DFT results

With r2SCAN on HSE06 geometries, we obtain for Vac_N-Hf_Al in wurtzite aluminum nitride (charge +1, spin 1/2, about Cs symmetry, nucleus: Al with 4 N at 1.87 to 1.90 Å, 3.28 Å from the atom with the most spin, mean of 2 alike) a ²⁷Al C_Q of -2.66 MHz and a net spin within the atom's Voronoi cell of 0.003 electrons.